{"formula": "SrBa2O3", "sg": "P-3m1", "case": "(10-11) face, terminated by a half layer of O, with Ba, O and Sr beneath", "xc": "r²SCAN", "surface energy per unit area [J/m²]": 0.66}
{"formula": "tricopper silicide", "sg": "Pmmn", "case": "(010) face, terminated by a half layer of CuSi, with 2 Cu beneath", "xc": "r²SCAN", "surface energy per unit area [J/m²]": 1.47}
{"formula": "ZrBiO4", "sg": "P-1", "case": "(010) face, terminated by 2 O, with Bi beneath", "xc": "r²SCAN", "surface energy per unit area [J/m²]": 0.82}
{"formula": "SnInAu2", "sg": "Pmmn", "case": "(001) face, In-terminated, with 2 Au beneath", "xc": "r²SCAN", "surface energy per unit area [J/m²]": 0.72}
{"formula": "RuNbP", "sg": "Pnma", "case": "(001) face, Ru-terminated, with P beneath", "xc": "r²SCAN", "surface energy per unit area [J/m²]": 2.50}
{"formula": "Ruddlesden–Popper Ti2Sr3O7", "case": "(101) face, terminated by a half layer of Sr, with O, Sr and O beneath", "xc": "r²SCAN", "surface energy per unit area [J/m²]": 1.17}
{"formula": "Co2Ga2Sn", "sg": "P-3m1", "case": "(01-11) surface, ending in Ga over Co", "xc": "r²SCAN", "surface energy per unit area [J/m²]": 1.06}
{"formula": "Al2ZrSc", "sg": "P4/mmm", "case": "(110) face, Al2ZrSc-terminated, with Al2ZrSc beneath", "xc": "r²SCAN", "surface energy per unit area [J/m²]": 1.39}
{"formula": "Sr9Cu2Zn4O14", "sg": "C2/m", "case": "(20-1) surface, ending in half a plane of Sr over SrZn", "xc": "r²SCAN", "surface energy per unit area [J/m²]": 1.21}
{"formula": "Ga2Pt2Ba", "sg": "P21/c", "case": "(001) face, terminated by a half layer of Ba, with Pt beneath", "xc": "r²SCAN", "surface energy per unit area [J/m²]": 0.89}
{"formula": "La4B4Br5", "sg": "C2/m", "case": "(10-1) surface, ending in Br over LaBr2", "xc": "r²SCAN+rVV10", "surface energy per unit area [J/m²]": 0.26}
{"formula": "Ba2GdCl7", "sg": "P21/c", "case": "(001) surface, ending in Cl over Ba, Cl and Cl", "xc": "r²SCAN+rVV10", "surface energy per unit area [J/m²]": 0.44}
{"formula": "PdMg4Sr", "sg": "Pmma", "case": "(100) face, terminated by a half layer of Mg, with Mg and SrMgPd beneath", "xc": "r²SCAN", "surface energy per unit area [J/m²]": 0.81}
{"formula": "CsAlN4H8", "sg": "P4/n", "case": "(001) face, terminated by 4 H, with Cs beneath", "xc": "r²SCAN+rVV10", "surface energy per unit area [J/m²]": 0.17}
{"formula": "ScNiLa2O6", "sg": "P21/c", "case": "(10-1) face, O-terminated, with O and O beneath", "xc": "r²SCAN+U", "surface energy per unit area [J/m²]": 1.30}
{"formula": "antiperovskite Mn3IrN", "sg": "Pm-3m", "case": "(110) surface, ending in half a plane of Mn over MnIrN", "xc": "r²SCAN", "surface energy per unit area [J/m²]": 1.87}